Calculated properties

Calculations on the hafnia(001) surface (Pbcn) (10.4-Å-thick slab) with LDA yield a CBM depth below vacuum of 3.14 eV. Experimentally, HfO2 (phase not stated) has an electron affinity of 2.7 eV. With PET-OMat-S+D3(BJ) (machine-learned potential), we obtain for Bi substituting for Te (10-fold site) in La2STe2 (Cmc21) (1 in 12) an energy of substitution of 2.23 eV. Calculations on Zn replacing Ga in Al2GaZr (I4/mmm) (1-in-9 replacement) with HSE06 (remark: doubtful) yield an energy of substitution of 0.79 eV. With LDA, we obtain for Al2Cu4ScTi (P4/mmm) a near-Fermi-level density of states (DOS, window half-width ≈ 0.4 eV) of 0.331 states/eV per atom. With HSE06, we obtain for the (110) surface of Hf2TaAu (P4/mmm) (4.7 Å film) (remark: doubtful: it includes the strain energy of another functional's geometry) a surface energy γ of 1.93 J/m2. Calculations on the Cu2P(101) surface (P4/nmm) (12.2-Å-thick slab) with r²SCAN yield a surface energy γ of 0.57 J/m2. Calculations on a neutral Sn vacancy (site 3 of 5) in Sn5Ge5Si6 (P1) (32-atom cell, from the pure elements) with SevenNet-l3i5+D3(BJ) (machine-learned potential) yield a formation energy E_f of 0.95 eV. Calculations on a 2D sheet of lead(II) oxide (P63mc) (1 ML) with rVV10 yield a conduction-band effective mass of 0.62 mₑ. Calculations on Sn substituting for As in In5N2PAs2 (Cm) (1 in 6) with HSE06 yield a near-Fermi-level density of states (DOS, window half-width ≈ 0.4 eV) of 0.065 states/eV per atom. Calculations on the IrKS2(11-20) surface (R3m) (9.2-Å-thick slab) with HSE06 yield a CBM depth below vacuum of 2.69 eV. With OFR2, we obtain for NbNi2 (Fd-3m) a near-Fermi-level density of states (DOS, window half-width ≈ 0.4 eV) of 1.422 states/eV per atom. Calculations on the F6OsRb2(111) surface (Fm-3m) (14.9-Å-thick slab) with HSE06 (remark: doubtful) yield a CBM depth below vacuum of 3.12 eV.